First-principles data

When In3GaSe3S in P3m1 is calculated with PET-OMat-S+D3(BJ) (machine-learned potential) (remark: without LO-TO splitting), the top optical phonon is 272 cm-1.